First-principles data

| Crystal | Symmetry | System | Method | a [angstrom] | b lattice parameter [angstrom] | Lattice constant c [angstrom] | Average distance from the dopant site to its 3 nearest neighbors [angstrom] | Relative variation of the volume per atom [%] |
|---|---|---|---|---|---|---|---|---|
| Hf4SSe7 | P1, #1 | Te(Se) defect (site 5 of 7), substitution level 1/14 | PBE+D3(BJ) | 3.718 | 6.439 | 12.76 | 2.876 | 1.622 |